Simulation summary

compound; space group; theory; computed bandgap energy [eV]
Ti2NbIr9; P-3m1; MS1; 0.00